| formula | space group | case | functional | remark | result |
|---|---|---|---|---|---|
| CuAl$_2$ | I4/mcm, no. 140 | random substitution of aluminum by antimony, 11.9 per 100 lattice sites, or 18% of the Al sites, atoms at rest, averaged over directions | PBEsol + Kubo-Greenwood | not fully relaxed | electrical resistivity in the T → 0 limit 25.3 μΩ cm; residual resistivity per unit defect concentration 2.1 μΩ cm per % of sites |
| Ni$_5$Al$_3$ | Cmmm, no. 65 | O at a vacancy of Ni near Ni on Al's site, replacing one 2b Al atom, with the a axis shorter than b | r2SCAN meta-GGA | probably only metastable against splitting into two defects; another form has nearly the same energy; it's magnetic in only some functionals | distance from the O defect atom to the nearest Ni site of the perfect lattice 1.14 Å |
| an NbOI2-type monolayer of NbOCl2 | - | at -2% biaxial strain, relaxed from a polar start | r2SCAN meta-GGA | not checked against measurements | 2D stress along the M–O chain direction, tension positive -2.62 N/m; σ^2D along the halogen-bridged axis (positive if tensile) -1.63 N/m |
| bare (10-10)-oriented AlN surface | - | ordered monolayer of the thiol C11H24S (R-SH → RS* + H*, R = undecyl, H* on a surface anion), 4.32 molecules per nm², 2 per cell | BEEF-vdW on rev-vdW-DF2 geometries | not checked against measurements | SAM formation energy per molecule vs the unfunctionalized surface and gas-phase precursor (negative if exothermic) -3.36 eV |
| Al3Ti | I4/mmm | randomly placed interstitial N atoms, D022 structure, 6.2 per 100 lattice sites | DFT (PBEsol) | - | typical nearest-neighbor distance d(N–N) 3.06 Å; typical interatomic distance from nitrogen to the closest titanium atom 2.01 Å; typical interatomic distance from nitrogen to the closest aluminum atom 1.97 Å; typical nearest-neighbor distance d(Ti–Ti) 3.79 Å; typical interatomic distance from titanium to the closest aluminum atom 2.69 Å; typical nearest-neighbor distance d(Al–Al) 2.72 Å |
| reaction Mo(CH2CHCH2)Cp(CO)2* + O* → Mo(cyclo[CCHCHCHCH])(CH2CHCH2)(CO)2* + OH* on Mo(110) precovered with 9.1 O per nm² | - | 1.75 nm² cell | harmonic transition-state theory on optB88-vdW//rev-vdW-DF2 | the same calculation in rev-vdW-DF2 missed its lab check on clean surfaces' barriers; may be too fast, as any rise to the separated fragments isn't counted | log10 of the forward reaction rate per site in s⁻¹ at unit coverages and 200 °C -7.4; log10 of the forward reaction rate per site in s⁻¹ at unit coverages and 300 °C -4.0; log10 of the forward reaction rate per site in s⁻¹ at unit coverages and 400 °C -1.7 |
| hexagonal La$_2$O$_3$ | P-3m1, no. 164 | fluorine incorporated on the oxygen sublattice paired with an oxygen vacancy, charge -3, spin 1, on the O site with 6 La at a mean 2.73 Å and the O site with 4 La at a mean 2.39 Å, about C1 symmetry, nucleus: La with 6 O at 2.31 to 2.72 Å and 1 F at 2.95 Å, 3.83 Å from the atom with the most spin | HSE06 hybrid DFT | hardly checked against measurements for such a metal; the ground state is unsure; the orbital term is left out, and may be large; the isotropic part lacks core polarization | isotropic HFCC for lanthanum-139 115 MHz; lanthanum-139 axial hyperfine parameter b (with A∥ = a + 2b) 12.5 MHz |
| 4H-SiC(0001), with one OH on each top Si atom | - | recoil ejection of H from the surface, kick along the outward normal to the H atom, which has 1 H-O bond to the surface and is outermost, 0.98 nm² cell at 0 K | r²SCAN molecular dynamics | not checked against measurements; from the kinematics of one elastic head-on hit from behind, so not a sputtering threshold | binary-collision lower limit on the He ion energy needed for the threshold recoil 9.42 eV; binary-collision lower limit on the Ne ion energy needed for the threshold recoil 33.4 eV; binary-collision lower limit on the Ar ion energy needed for the threshold recoil 63.1 eV; binary-collision lower limit on the Kr ion energy needed for the threshold recoil 129 eV; binary-collision lower limit on the Xe ion energy needed for the threshold recoil 200 eV; threshold incident electron energy E$_{th}$ for knock-on ejection 2.78 keV |
| (0001) slab in vacuum with 6 cation layers cleaved from bulk wurtzite GaN (space group P6_3mc) | - | 2×2 cell, with 3 × (OH⁻ added on the positive face and H⁺ added on the negative face) per 35 Å² cell | r²SCAN+rVV10 | not checked against measurements; sensitive to the arrangement of H; the k-mesh can miss a band edge | EA (bulk band edge, positive polar face) 2.85 eV |
| first intermediate in the aqueous cleavage of the Si-C bond of SiH-CH2 at a corner of the cage Si4(CH2)6, whose other corners bear H (a cluster model of SiC) by acid hydrolysis with H3O⁺ | - | 3 further explicit waters, etchant at 1 mol/L, dissociative path; at this point: with the bond whole | B3LYP-D4/C-PCM | - | d(Si–C) for the bond to the leaving group 1.993 Å |
| alpha-Al$_2$O$_3$ | - | tungsten incorporated on the aluminum sublattice, net spin 2 μB at charge -1 and 1 μB at charge -2 | DD-r²SCAN + one-dimensional multiphonon theory with HSE06 coupling | one charge is never the lowest (negative U); a lower state was found; such values missed their lab check badly, and real capture can be far faster | direct non-radiative multiphonon capture cross-section for electrons at 300 K, defect initially in charge state -1 1.2e-17 cm² |
| bare (0001)-oriented β-Si$_3$N$_4$ surface | - | surface Si atom (bonded to 3 N, and to I of the adsorbate; 0.3 Å below the adsorbate-free surface's top heavy atom) beside reacted SiH2I2 (split into H2ISi (on N and Si) and I (on Si)), coverage 0.67 per nm² | r²SCAN on r²SCAN+rVV10 geometries | the surface is metastable, as it has a lower form; other products may be lower | ground-state QTAIM charge of Si 2.85 e; Si Bader charge (core-hole state, incl. hole charge) 2.52 e |
| dissociation step *Ti(C$_6$H$_6$)$_2$(NH$_3$) → *Ti(C$_6$H$_6$)$_2$ + *NH$_3$ on the (100) facet of TiN terminated by both N and Ti | - | - | optB88-vdW//rev-vdW-DF2 | this method puts whole depositions too far uphill | reaction energy with each species adsorbed separately -0.82 eV |
| m-HfO$_2$ | - | tungsten incorporated on the hafnium sublattice paired with zirconium incorporated on the hafnium sublattice, charge +1, spin 1/2, about C1 symmetry, nucleus: O with 1 W at 1.95 Å and 2 Hf at 2.12 to 2.21 Å, 1.95 Å from the atom with the most spin | r²SCAN on HSE06 geometries | - | e²qQ/h for ¹⁷O -2.62 MHz; atomic spin population (Voronoi partitioning) 0.034 electrons |
| amorphous oxide with a metal composition of In:Ga:Zn = 1:4:1 | - | In atom (bonded to 6 O; 2.81 Å from the defect) at interstitial H (charge +1; as a hydroxyl; nearest metals Ga at 2.4 Å, Zn at 2.5 Å, In at 2.6 Å, In at 2.8 Å and Zn at 3.4 Å) | LAK on r²SCAN geometries | such values missed their lab check, which had only other elements; a learned potential made the glass; the sign means little, as η is near 1 | ¹¹⁵In nuclear quadrupole coupling constant (C_Q) -159 MHz |
| AlH(CH3)2 adsorbed on Al/Ni-terminated NiAl(110) precovered with 3.0 Me-amd per nm² | - | 1.64 nm² cell, Me-amd: N,N'-dimethylacetamidinate | rev-vdW-DF2 | - | shortest Al-Ni distance (adsorbate Al, surface Ni) 2.60 Å; shortest aluminum-aluminum bond from adsorbate to surface 2.73 Å; shortest H-Ni distance (adsorbate H, surface Ni) 1.54 Å; longest intra-adsorbate Al-C bond length 2.03 Å; Al–H bond length in the adsorbate 1.83 Å |